Simulation summary

| Crystal | System | Functional | Remark | Result |
|---|---|---|---|---|
| cleavage of the Zn–O bond in the Zn(OH)(H2O)2–OGa(OH)2(H2O) cluster (a model of In, Ga, Zn or Sn oxide, e.g. IGZO or ITO) by aqueous HF2⁻ | 3 additional explicit water molecules, 1 M etchant, pathway in which the metal first binds the incoming group | ωB97M-V/SMD//B3LYP-D4 | this method missed its lab check; another path, with a much lower barrier, may be taken instead; rough, as its top isn't a saddle; the metal has fewer neighbors than in many solids, so may react far more easily than its film; the metal may hold too few waters; ωB97M-V's barriers on metals are below measured ones; forms with a further bridge, which can be much lower, were left out | Gibbs energy barrier at 25 °C (largest rise from the reactants or any minimum reached first) 24.4 kJ/mol; log10 of the Eyring rate per bond in s⁻¹ (25 °C, 1 mol/L of etchant) 8.5 |
| W(110) with a half-monolayer (2×1) array of O adatoms in 3-fold hollow positions | reaction Hf(NMe2)4 → Hf(NMe2)3* + NMe2* (dissociative adsorption), slab model with a 1.13 nm² lateral cell | r²SCAN+rVV10 | this method missed its lab check on barriers; a higher saddle may lie on the way; a lower path may exist; crowded by its periodic images; the saddle covers only a later part of the step; the saddle covers only part of the step | reverse barrier 0.26 eV |